Calculated properties

Q: What does DFT (r2SCAN) give for W (bcc) sigma-5 (310)[001] symmetric tilt boundary containing H (one solute atom per 0.79 nm²) (remark: not checked against measurements)?
A: The FS segregation energy with the solute in its most stable site on either fracture surface, interstitial site in bulk W as zero (negative = bound) is -1.73 eV.

Q: What does r2SCAN+rVV10 give for HF-treated amorphous HfO₂ with 0.8 HF/nm² adsorbed on a surface that started with 6.7 OH/nm² (1.20 nm² cell) (remark: a rebuilt layer, which a real surface needn't reach; one patch of a glass that a learned potential made)?
A: The N_broken (back bonds, per cell) is 2.

Task: estimate the rev-vdW-DF2 result for an ordered monolayer of the alkyne C12H5F17 (R-C≡CH → RCC* + ½ H2, R = 1H,1H,2H,2H-perfluorodecyl) on unmodified RuAl (110) surface (2.66 molecules per nm², 1 per cell) (remark: this kind of calculation missed its lab check; r2SCAN+rVV10's magnetism here may be an artefact; such tilts were far too large).
Answer: tail-group tilt (from surface normal) 51 deg

Task: estimate the LAK on r2SCAN geometries result for a Zn atom (bonded to 5 O at 1.92 to 2.33 Å) in In-Ga-Zn oxide (amorphous, 1:3:6 metal atomic ratio) (defect-free, quenched sample 6) (remark: such values missed their lab check; a learned potential made the glass).
Answer: ⁶⁷Zn C_Q -18.1 MHz

Q: What does r2SCAN+rVV10//rev-vdW-DF2 give for AlH3(N(CH3)3) adsorbed on Al-terminated θ-CuAl2(001) precovered with 0.5 iPr-amd per nm² (1.83 nm² cell, iPr-amd: N,N'-diisopropylacetamidinate) (remark: the same calculation in rev-vdW-DF2 missed its lab check on clean surfaces; the clean surface's cell may differ in width)?
A: The E_ads − E_ads(clean surface), positive if weaker is 0.14 eV.

Task: estimate the DFT (r2SCAN) result for K on Si's site in ZrSiO4 in I41/amd.
Answer: closest potassium–oxygen distance, charge state +2 2.32 Å, off-center displacement of K (charge state +2) 1.40 Å, closest potassium–oxygen distance, charge state +1 2.28 Å, off-center displacement of K (charge state +1) 1.27 Å, closest potassium–oxygen distance, charge state 0 2.30 Å and off-center displacement of K (charge state 0) 1.13 Å

Q: What does DD-PBE0 on HSE06 geometries give for substitutional Sc on the Ga site adjacent to substitutional Fe on the Ga site in wurtzite GaN in P6₃mc, #186 (charge 0, spin 5/2, about C1 symmetry, nucleus: Fe with 4 N at 1.94 to 1.97 Å, part of the defect and with the most spin) (remark: transition-metal guests' couplings missed their lab check; the orbital term is left out, and may be large)?
A: The isotropic ⁵⁷Fe hyperfine coupling constant A_iso is -14.5 MHz and the iron-57 axial hyperfine constant (A∥ − A_iso)/2 is 0.10 MHz.

Task: estimate the PBEsol on HSE06 geometries result for H in an interstitial position adjacent to substitutional N on the P site in cubic GaP (charge 0, spin 1/2, about C3v symmetry, nucleus: P with 4 Ga at 2.36 Å, 4.32 Å from the atom with the most spin, mean of 3 alike) (remark: the isotropic part lacks core polarization; in a test radical the isotropic part was over 25% off the all-electron value).
Answer: isotropic component of the phosphorus-31 hyperfine tensor -2.47 MHz and b(³¹P) (A∥ = a + 2b) 0.41 MHz

Task: estimate the DFT-PBEsol result for randomly placed In atoms on Ru sites in Ru in P63/mmc (12.0 per 100 lattice sites).
Answer: density of states at the Fermi level 0.90 states/(eV atom)

Task: estimate the r2SCAN on PBEsol geometries result for amorphous Ru36W54C10 (melt-quenched) (remark: a learned potential made the glass).
Answer: approximate Ru contribution to the projected density of states at the Fermi level 45 %, approximate W contribution to the projected density of states at the Fermi level 54 % and approximate C contribution to the projected density of states at the Fermi level 1 %

Task: estimate the PBEsol ΔSCF on r2SCAN+rVV10 geometries result for an I atom (bonded to 2 Zr of the surface) of reacted TiI4 (split into I3Ti (on O and Zr) and I (on Zr)) on clean m-ZrO₂(-111) (coverage 0.75 per nm²) (remark: not checked against measurements; other products may be lower).
Answer: core-level I 3d5/2 binding-energy shift (relative to I bonded to Ti in gaseous titanium tetraiodide) -2.20 eV

Task: estimate the r2SCAN+rVV10 result for one HF molecule in GeO₂ with an amorphous structure (remark: not checked against measurements; a learned potential made the glass; in some cells a lower path may be missing, or the gas reacts beyond the saddle, or one of the path's saddles is unconfirmed, so the barrier may be too low).
Answer: median permeation activation energy EP (5 cells, maximum along the most favorable pathway through the glass, measured from the free gas) -0.19 eV, median ZPE-corrected permeation barrier over 5 cells, from the free gas to the highest point of the easiest path through the amorphous network -0.12 eV, median diffusion barrier over 5 cells (highest point on the lowest-barrier path through the glass, relative to the lowest-energy site) 0.58 eV and activation energy for diffusion with ZPE correction (peak of the most favourable route through the glass, measured from the lowest-energy site, median across 5 cells) 0.56 eV